First-principles data

Zn2Mg3O5 (R-3m, rhombohedral)
functional: DFT-r2SCAN
lowest optical-branch frequency at the BZ center (negative for an imaginary mode): 94.90 cm-1

TaLiSe2 (P-6m2, hexagonal)
functional: DFT-PBEsol
lowest optical-branch frequency at the BZ center (negative for an imaginary mode): 155.6 cm-1
average ε∞: 12.10
isotropically averaged refractive index n(λ → ∞): 3.478